DFT results

## orthorhombic ordered Mg0.5Cd0.5S0.75Te0.25 (#65), neutral S vacancy (next to 4 Cd and 2 Mg), 32-atom simulation cell
DFT-PBEsol results
mean outward NN displacement Δr around the defect: -0.162 Å
greatest distance moved by any host atom: 0.670 Å

## monoclinic TiTaO4 (#14), neutral O vacancy (next to 1 Ta and 2 Ti), 36-atom simulation cell
DFT-r2SCAN results
mean outward NN displacement Δr around the defect: -0.056 Å
greatest distance moved by any host atom: 0.376 Å

## cubic CaLa3Se4 (#221), neutral Ca vacancy, 32-atom simulation cell
DFT-r2SCAN results
mean outward NN displacement Δr around the defect: 0.103 Å
greatest distance moved by any host atom: 0.103 Å

## monoclinic ordered In0.4Ga0.6P0.6Sb0.4 (#8), neutral Sb on the Ga site (next to 4 P), 30-atom simulation cell
DFT-r2SCAN results
mean outward NN displacement Δr around the defect: 0.214 Å
greatest distance moved by any host atom: 0.325 Å

## monoclinic Pb4CdSTe4 (#12), neutral Te vacancy (next to 3 Cd and 3 Pb), 30-atom simulation cell
DFT-r2SCAN results
mean outward NN displacement Δr around the defect: -0.111 Å
greatest distance moved by any host atom: 0.465 Å

## tetragonal AlB4N4As (#119), neutral As vacancy, 50-atom simulation cell
DFT-r2SCAN results
mean outward NN displacement Δr around the defect: -0.271 Å
greatest distance moved by any host atom: 0.470 Å

## trigonal Ca3Cu2Zn2Sb4 (#164), neutral Cu vacancy, 44-atom simulation cell
DFT-r2SCAN results
mean outward NN displacement Δr around the defect: -0.045 Å
greatest distance moved by any host atom: 0.072 Å

## hexagonal Ag5Se (#189), neutral Ag vacancy (next to 9 Ag and 3 Se), 36-atom simulation cell
DFT-r2SCAN results
mean outward NN displacement Δr around the defect: -0.063 Å
greatest distance moved by any host atom: 0.183 Å

## hexagonal FrLuO2 (#194), neutral Fr vacancy, 32-atom simulation cell
DFT-r2SCAN results
remark: doubtful: the cell's symmetry or starting geometry may have kept it from a lower structure
mean outward NN displacement Δr around the defect: 0.086 Å
greatest distance moved by any host atom: 0.091 Å

## C15 ZrFe2 (Fd-3m), neutral Zr-on-Fe antisite, 24-atom cell
DFT-r2SCAN results
mean outward NN displacement Δr around the defect: 0.073 Å
greatest distance moved by any host atom: 0.089 Å

## trigonal NbWMoS6 (#156), neutral S on the W site, 36-atom simulation cell
r2SCAN+D3(BJ) results
mean outward NN displacement Δr around the defect: 0.060 Å
greatest distance moved by any host atom: 0.157 Å

## monoclinic CrRhPtPd (#6), neutral Pd on the Pt site, 32-atom simulation cell
DFT-r2SCAN results
mean outward NN displacement Δr around the defect: 0.001 Å
greatest distance moved by any host atom: 0.016 Å